## Ba5B4O10F2 (space group C2/c)
r²SCAN results
formation enthalpy: -3.16 eV/atom

## C6LuNb5 (space group C2/m)
r²SCAN results
average volume per atom: 11.6 Å^3/atom